First-principles data

HSE gives monoclinic Ca₂BiScO₆ in P2₁/c, #14 a ΔHf of -2.49 eV atom⁻¹.
perturbation theory (r2SCAN) gives SrSnBr4 in C2/m an ε_inf specified in the AMSET settings of 3.8.
a model fitted to full electron-phonon transport (PBEsol, on bands fitted to HSE06's, with spin-orbit coupling) gives MgGa2SnN4 in I-42m (remark: not converged) a highest direction-averaged hole power factor (PF), modeled by a fit to full matrix elements of 33 μW/(cm K²).
phonons alone in r2SCAN, at 300 K gives hexagonal ordered Sc₁.₅Al₀.₅N in P6₃/mmc, #194 a conduction-electron mean free path at 300 K calculated with r2SCAN plus any correction for spin-orbit interaction of 6.3 nm and a phonon-limited electrical resistivity at 300 K of 30.07 uOhm cm.
HSE predicts that monoclinic ordered Ta₀.₅Nb₀.₅O₂ in C2/m, #12 has a theoretical minimum vertical gap between the valence and conduction bands of 1.23 eV, a theoretical band gap including spin-orbit coupling of 0.93 eV, a ρ_calc of 6.94 g cm⁻³ and an energy relative to the most stable decomposition products of 60 meV/atom.
r2SCAN+rVV10 gives a (010)-oriented monoclinic In₂Se₃ surface in Cc, #9 a surface energy γ of 0.48 J/m2.
r²SCAN predicts that Ti4Ta2C5 in C2/m has a ΔHf of -0.96 eV atom⁻¹.
r2SCAN+U predicts that LaMoO3 in Pnma (temperature: 300) (remark: without scattering by spins) has a lattice thermal conductivity along the most conductive direction at 300 K (BTE, r2SCAN+U) of 5.37 W/m·K, an average lattice thermal conductivity of the isotopically pure crystal at 300 K (BTE, r2SCAN+U) of 5.28 W/m·K, a r2SCAN+U phonon thermal conductivity in the a direction at 300 K from Boltzmann transport theory of 5.30 W/m·K, a lattice contribution to the thermal conductivity along b at 300 K (Peierls–Boltzmann equation, r2SCAN with a Hubbard U correction) of 5.01 W/m·K and a c-axis lattice thermal conductivity at 300 K from the Boltzmann transport equation with r2SCAN+U of 5.37 W/m·K.
HSE06+D3 gives rhombohedral ordered Hg₀.₈Zn₀.₂Te in R3m, #160 a magnetic moment of 0.00 μ_B/atom.
r2SCAN, of the electrons alone, at long wavelengths predicts that cubic K₄GeSe₄ in P-43n, #218 has a refractive index anisotropy (Δn) of 0.000 and a refractive index of 1.916.
r²SCAN gives YAgCr2O8 in I-4m2 a highest Γ-point phonon frequency without LO–TO splitting of 936 cm⁻¹, a relative contribution of the strongest band to the total infrared intensity of 48 %, an IIR of the most intense line of 4012 km/mol per formula unit, a total integrated infrared absorption intensity per unit volume of 52.60 km/mol per Å³ and a frequency of the most intense IR-active mode of 871 cm⁻¹.
r²SCAN gives Hf2Ni21B6 in Fm-3m (remark: the magnetic order is undecided) a largest site-resolved magnetic moment of 0.15 Bohr magnetons, a magnetic polarization J of 0.02 T, a Fermi-level spin polarization magnitude of 7 % and a magnetic energy difference ΔE = E_other − EFM (lowest-energy other order) of 1 meV per magnetic atom.